Calculated properties

At the r²SCAN+rVV10 level, Zn2RuLa2Si3 in Amm2 shows a volume of 19.6 Å^3/atom.
According to r²SCAN, FeBSe3 in C2/m has a magnetization M of 0.00 μB/atom.
According to r²SCAN, NaYV2O6 in Pmn21 has a ΔEf of -2.89 eV per atom.
According to r²SCAN, chalcopyrite AlCuTe2 has a calculated density of 5.24 g cm⁻³, an energy above the convex hull of competing phases of -35 meV/atom and a cohesive energy (E_coh) of 3.43 eV per atom. Experimentally, AlCuTe2 (I-42d) has a density of 5.47 g/cm³ (chalcopyrite, 298 K).
At the r²SCAN level, YFe2AlC in Cmcm shows a site magnetic moment (max.) of 1.96 μ_B, a Js of 0.00 T, a spin polarization ratio at the Fermi energy (absolute value) of 0.00 % and a min(E_non-FM) − EFM of -141 meV per magnetic atom.
According to r²SCAN, NaLaRu4As4 in Cmmm has a calculated density of 7.71 g cm⁻³, an energy above the convex hull of competing phases of -4 meV/atom, a cohesive energy (E_coh) of 4.82 eV per atom and a total density of states (TDOS) at EF of 0.36 per eV per atom.
According to r²SCAN+rVV10, Bi3Cu in Pnma has a volume of 27.9 Å^3/atom.
According to derived from the RPA on the spins' coupling (on r²SCAN+U's orbitals), Cs2NiFeO4 in R-3 has a ΔE_RPA = E(FM) − E(lowest antiparallel order) of 370 meV per magnetic atom.